Calculated properties

Q: What does r2SCAN+rVV10 give for Al/Ta co-substituted HfO2 (monoclinic, P21/c) with cation fractions of 6.25% and 6.25%, respectively (polar-phase (001) in-plane lattice, ε_∥ = +2%, this phase in its lowest-energy epitaxial orientation, single quasirandom Hf28Al2Ta2O64 supercell)?
A: The d_mean(Al), bond length is 1.943 angstrom and the d_mean(Hf), bond length is 2.117 angstrom.